DFT results

| Crystal | System | Functional | Shortest Ba–P bond length, q = +1 [Å] | Ba displacement from the ideal lattice site, charge state +1 [Å] | Shortest Ba–P bond length, q = 0 [Å] | Ba displacement from the ideal lattice site, charge state 0 [Å] | Shortest Ba–P bond length, q = -1 [Å] | Ba displacement from the ideal lattice site, charge state -1 [Å] |
|---|---|---|---|---|---|---|---|---|
| zinc-blende aluminum phosphide | barium at the aluminum position | HSE06 | 2.89 | 1.07 | 2.81 | 0.90 | 2.83 | 0.66 |